Calculated properties

| compound | space group | system | functional | remark | result | experiment |
|---|---|---|---|---|---|---|
| 1T-manganese diselenide | - | - | r²SCAN+rVV10+SOC | - | density of states within about 0.2 eV of the Fermi level 0.281 states/eV per atom; largest spin moment on one atom 3.435 μB; largest orbital moment on one atom, in size 0.024 μB | MnSe2 (cubic, Pa-3): ordered moment = 5 μB (for Mn, 4.2 K) |
| lithium hexafluorotantalate | Fm-3m, No. 225 | - | vdW-DF3-opt1 | without LO-TO splitting | highest zone-center phonon 704 cm⁻¹ | - |
| Mg2ZnO3 | Immm | - | DFT (r2SCAN) | - | calculated band gap 3.62 eV | - |
| In₂NSb | Pmc2₁, No. 26 | - | DFT (r2SCAN) | - | volume 23.8 Å³ per atom | - |
| ScMgLa₂ | Pmm2, No. 25 | - | hybrid DFT (HSE06) | without LO-TO splitting | highest zone-center phonon 200 cm⁻¹ | - |
| ScAuGe | F-43m, No. 216 | -0.8% uniaxial strain along [111] | evGW0@r²SCAN | - | calculated band gap 0.36 eV | - |
| Zn₃CuO₄ | Pm-3m, No. 221 | - | vdW-DF-C09 | doubtful: the cell and its end members may not have kept one structure | energy of mixing from ZnO and CuO in the Fm-3m structure -1.030 meV/atom | - |
| ordered Ba₀.₅Ca₀.₅AgZn | P-3m1, No. 164 | - | DFT (r2SCAN) | - | lowest optical phonon at the zone centre (negative if imaginary) 55.37 cm⁻¹ | - |